Calculated properties

Calculations on an O atom (bonded to 1 In, 1 Ga and 1 Zn at 1.80 to 2.17 Å) in amorphous In-Ga-Zn oxide (In:Ga:Zn = 2:1:1) (defect-free, quenched sample 3) with LAK on r²SCAN geometries (remark: such values missed their lab check; a learned potential made the glass) yield a NQCC C_Q for ¹⁷O of 3.63 MHz.